[PET-OMAD-S (machine-learned potential)] Zr2N2O in No. 9: V/N = 12.6 Å³ per atom
[r2SCAN] CdHgS2 (cadmium mercury sulfide) in No. 160, +1.2% biaxial strain in the (0001) plane: calculated band gap = 0.45 eV
[PBE0@PBE] GaInSeTe, two-dimensional crystal, +1.2% biaxial strain in its plane (remark: doubtful): ionisation energy = 5.77 eV
[rigid-ion Morse (force field)] Al2O3 in Pna21, +3% shear strain between [001] and [010]: strain energy Es = 2.608 meV/atom, shear stress σs = 3.211 GPa
[PET-OMat-S (machine-learned potential)] intermetallic MoCo8Ni in No. 156: formation energy = 0.08 eV per atom
[B3LYP] InAlSb2 (indium aluminum antimonide) in No. 115, +1% biaxial strain in the (110) plane: calculated band gap = 1.49 eV
[SevenNet-0 (machine-learned potential)] intermetallic AgIn in No. 123 (remark: doubtful: it relaxed to a cell whose proportions differ from the given one's by over 8%): V/N = 21.0 Å³ per atom
[GLLB-SC] MgBa2B6O12 in No. 148, at 4.5 GPa: CBM effective mass = 0.54 m_0